Computed values

Calculations on Y$_2$FeNiGe$_4$ (No. 38) with vdW-DF2 yield a cell volume per atom of 19.6 Å3/atom.
Calculations on HfTiGa4Al6 (I-42m) with r2SCAN+D3(BJ)-ATM yield an electronic DOS in a window of about ±0.4 eV centered on the Fermi energy of 0.382 states/eV per atom.
Calculations on Ba$_2$Ca$_4$TiO$_8$ (No. 139) (fixed Ba$_2$Sr$_4$TiO$_8$ cell) with DFT-PBEsol yield a calculated band gap of 2.63 eV.
With SG4, we obtain for PdNi$_3$Au$_3$In$_5$ (No. 156) an electronic DOS in a window of about ±0.4 eV centered on the Fermi energy of 0.493 states/eV per atom.
Calculations on Ca$_4$Sn$_2$S$_3$O$_5$ (No. 6) (+1% biaxial strain parallel to (001), zero out-of-plane strain) with hybrid DFT (HSE06) yield a calculated band gap of 1.86 eV.
With DFT (LDA), we obtain for ZrMo2Se8 (P-3m1) a formation energy from the elements of -0.21 eV atom⁻¹.
With r2SCAN+rVV10, we obtain for Sr3GeH2 (Cmcm) a hole conductivity effective mass (directional harmonic mean) of 0.805 mₑ.
With DFT-PBEsol, we obtain for Ba2FeO5 (I4mm) (spins parallel) a spin polarization near E$_F$ of 60.53 % and a largest atomic spin magnetic moment of 1.557 μB.
With PBE0, we obtain for Y$_2$ScAlO$_6$ (No. 148) (-1.6% axial strain in the [0001] direction) a calculated band gap of 6.78 eV.
Calculations on CoPd (No. 166) (at 10 gigapascals) with DFT-PBEsol yield a magnetization M of 1.04 μB/atom. When CoPd (phase not stated) at ambient pressure is measured, the saturation moment per atom is 1.16 μB.
Calculations on Cu$_4$P$_3$S$_4$ (No. 2) with DFT-PBEsol yield a cell volume per atom of 17.7 Å3/atom.
With PET-OMat-S (machine-learned potential), we obtain for Tl$_4$CdHgSi$_2$Se$_8$ (No. 111) a cell volume per atom of 28.7 Å3/atom.
Calculations on CsCaBiBr$_6$ (No. 163) with PET-OMAD-S (machine-learned potential) yield a K$_0$ of 7 GPa.
With DFT-PBEsol, we obtain for LiCoC$_2$O$_6$ (No. 148) a lowest zone-center optical phonon frequency (negative if imaginary) of 252.2 cm^-1.
Calculations on Sr2VGeO6 (Fm-3m) with DFT-PBEsol yield a magnetization M of 0.10 μB/atom.
Calculations on CrP$_2$ (No. 187) with DFT (r2SCAN) (remark: doubtful: the gap is so narrow that the bands may be inverted) yield an effective mass of electrons of 0.56 mₑ.
With DFT (LDA), we obtain for beta-Mg2P2O7 (C2/m) an effective mass of electrons of 0.48 mₑ.
Calculations on Hf4Ge3Sn (Cmm2) with DFT-PBEsol (remark: doubtful: it relaxed to a cell whose proportions differ from the given one's by over 8%) yield an electronic DOS in a window of about ±0.2 eV centered on the Fermi energy of 0.624 states/eV per atom.
Calculations on Mg$_3$SnSeTe$_3$ (No. 160) with MACE-MPA-0 (machine-learned potential) (remark: without LO-TO splitting) yield a maximum zone-center phonon frequency (no LO-TO splitting) of 235 cm^-1.
With DFT (r2SCAN), we obtain for Mn2Co4AlSi (R-3m) a formation energy from the elements of -0.46 eV atom⁻¹.
With LAK, we obtain for Fe$_3$CoN$_4$ (No. 215) an electronic DOS in a window of about ±0.2 eV centered on the Fermi energy of 0.367 states/eV per atom.
With DFT (r2SCAN), we obtain for AsGaCl$_6$ (No. 148) an effective mass of electrons of 0.93 mₑ.
Calculations on Ag$_3$PSe$_4$ (No. 31) (ε$_{biax}$ = -3% in the (001) plane) with optB88-vdW yield a calculated min. direct gap of 0.667 eV.
With DFT-PBEsol, we obtain for Ca$_2$SnO$_4$ (No. 55) (+3% biaxial strain parallel to (100), zero out-of-plane strain) (remark: doubtful: two programs disagree under PBEsol) an energy difference ΔE with respect to the unstrained lattice of 20.09 meV atom⁻¹.